Simulation summary

Crystal, System, Method, Remark, ¹⁷O quadrupolar coupling constant C_Q [MHz], EFG asymmetry parameter η
amorphous InGaZnO₄ cooled from the melt at 3 K/ps, "O atom (bonded to 3 In and 1 Ga; 2.61 Å from the defect) at interstitial H (charge -1; as a hydroxyl; nearest metals In at 2.5 Å, Zn at 2.6 Å, In at 2.6 Å, Ga at 2.8 Å and Zn at 2.8 Å)", DFT-r2SCAN, "such values missed their lab check; a learned potential made the glass; it may ionize in a larger cell; metals trap two of the electrons, and in HSE06 such forms are almost never as stable as charge +1", -1.81, 0.60